Calculated properties

PtIn5 (100) [I4/mcm, #140], 10.5 Å thick by rev-vdW-DF2 (remark: doubtful: it includes the strain energy of another functional's geometry) -> E_surf 0.64 J/m2
CaCo2Ga3 [Cmcm, #63], Ge_Ga (9-fold site), site fraction 1/12 by DFT-r2SCAN -> density of electronic states g(E) within roughly 0.4 eV on either side of the Fermi level 0.614 states/eV per atom
MnN [I4/m], (101) surface, 8.3 Å film by MACE-MPA-0 (machine-learned potential) -> E_surf 0.86 J/m2
WMo4S5Se5 [Cm, #8], two-dimensional crystal, 2L by optB88-vdW -> calculated Eg 1.10 eV
Co2AgAl (11-20) [P3m1, #156], 8.1 Å thick by DFT-r2SCAN -> density of electronic states g(E) within roughly 0.2 eV on either side of the Fermi level 0.499 states/eV per atom, spin polarization P close to the Fermi level -45.27 %, max. atomic spin moment ms 2.147 μ_B
CdP2 (cadmium diphosphide) [Pna2_1, #33] by AM05 -> calculated Eg 1.46 eV [expt.: CdP2 (phase not stated): band gap = 1.93 eV (approximate)]
Pb2Ta15O32 [R-3] by vdW-DF3-opt2 -> calculated Eg 0.00 eV
Ca3Lu4O9 [R3, #146], S_O (site 3 of 3), with 3.7% sulfur by DFT-HSE06 -> calculated largest energy gap near the Fermi level 4.787 eV, calculated HOMO-LUMO gap 4.787 eV
PtAu3 [Pmmm, #47], V_Au× (next to 10 Au and 2 Pt), Pt-rich limit, 32-atom supercell by MACE-MPA-0 (machine-learned potential) -> defect formation energy 0.80 eV
TiW7 [Im-3m, #229], Hf_Ti, site fraction 1/4 by DFT-r2SCAN -> lattice parameter a 6.342 Å, avg. dopant–NN distance (8 neighbors) 2.777 Å, relative change in volume per atom 0.788 %
Ta3Ru4Al [P4/mmm, #123] by DFT-r2SCAN -> lattice parameter a 3.073 Å, lattice constant c 12.86 Å, volumetric mass density 13.32 g/cc, average nearest-neighbor distance 2.682 Å, min. internuclear distance 2.645 Å
MgZnSiO4 [P2/m, #10] by DFT-PBEsol (remark: doubtful) -> directionally averaged hole effective mass (harmonic mean) 2.536 mₑ
Hf2STe3 [Pm, #6] by r²SCAN+D3(BJ) -> density of electronic states g(E) within roughly 0.4 eV on either side of the Fermi level 0.148 states/eV per atom
Y8NSe3S3 [R-3m, #166], Y_i×, 30 atoms per supercell by DFT-r2SCAN -> largest atomic shift in the host crystal 0.340 Å
P4N3Cl11 [R3, #146], O_N, site fraction 1/6 by DFT-r2SCAN -> lattice parameter a 10.69 Å, lattice constant c 15.09 Å, avg. dopant–NN distance (2 neighbors) 1.611 Å, relative change in volume per atom 1.681 %
Ca2Zn2S3O [Pmm2] by DFT-PBEsol -> electron band mass 0.27 mₑ
Mg5NbO6 [C2/m, #12] by OFR2 (remark: doubtful: it includes the strain energy of another functional's geometry) -> ΔHf -2.35 eV atom⁻¹
In7P4As2Sb [Cm], S substituting for P (site 3 of 4), 1 in 12 by WC -> calculated HOMO-LUMO gap 0.000 eV
Ni3ZnC [Pm-3m], Si substituting for C, 1 in 8 by HSE12s -> density of electronic states g(E) within roughly 0.4 eV on either side of the Fermi level 0.337 states/eV per atom
MgZr3Co2 [P4/mmm], (110) surface, 4.3 Å film by DFT-HSE06 -> work function φ 3.53 eV
Ti2Pt2Pd (100) [P4/mbm, #127], 14.6 Å thick by DFT-r2SCAN -> E_surf 2.02 J/m2
Cu2ZnSnS4 [Pmn21], Cd substituting for Zn, 1 in 4 by DFT-r2SCAN -> energy of substitution 0.41 eV
NiAsO2 [P1, #1] by HSEsol (remark: not the ground state) -> calculated largest energy gap near the Fermi level 1.737 eV, calculated HOMO-LUMO gap 1.737 eV, max. atomic spin moment ms 1.702 μ_B
LaYAg2 [Fm-3m, #225] by r²SCAN+SOC -> density of electronic states g(E) within roughly 0.2 eV on either side of the Fermi level 0.685 states/eV per atom, Fermi velocity averaged over the Fermi surface 4.016 10⁵ m/s
VW4O12 [I4/mmm, #139], B_i×, 34 atoms per supercell by HSEsol -> M_tot per cell 3.334 μ_B, max. atomic spin moment ms 2.412 μ_B
CaO2 (calcium dioxide) [C2/c, #15] by DFT-HSE06 -> V/N 12.4 A^3/atom
Sr2Ti2AsSbOF2 [I4mm] by DFT-HSE06 (remark: doubtful: it includes the strain energy of another functional's geometry) -> ΔHf -2.44 eV atom⁻¹
La2PdAgGe2 [P-6m2], Au substituting for Ag, 11.1% Au by r²SCAN+SOC -> density of electronic states g(E) within roughly 0.4 eV on either side of the Fermi level 0.616 states/eV per atom
Ba3In2Ge2 [Immm, #71] by DFT-PBEsol -> density of electronic states g(E) within roughly 0.2 eV on either side of the Fermi level 0.476 states/eV per atom, shear modulus (VRH average) 20.10 GPa, isotropic Young's modulus in the Voigt–Reuss–Hill (VRH) scheme 50.47 GPa, Poisson's ratio from the Hill-averaged bulk and shear moduli 0.255, aggregate compressional wave velocity VP 3.298 km/s, isotropic aggregate VS 1.890 km/s
Pt4Cu2Al9 [P-1, #2], Ag_Cu, site fraction 1/4 by DFT-r2SCAN -> energy of substitution 0.66 eV
AgSn4Se5 (110) [I4/m, #87], 13.0 Å thick by DFT-HSE06 -> density of electronic states g(E) within roughly 0.2 eV on either side of the Fermi level 0.286 states/eV per atom
CaY8 [I4/mmm, #139] by PET-MAD-S 1.6 (machine-learned potential) -> ΔHf 0.08 eV atom⁻¹